DFT results

sodium cuprate(III) in C2/m was studied in AMSET (r2SCAN's bands fitted to HSE06's, with spin-orbit coupling), where its hole drift mobility μ computed using AMSET at a carrier density of 10¹⁹ cm⁻³ and 300 K equals 3 cm2/V·s, its intrinsic hole–polar-phonon scattering rate at 300 K equals 111.5 per ps and its Fröhlich scattering fraction for holes in the impurity-free crystal at 300 K equals 94 %.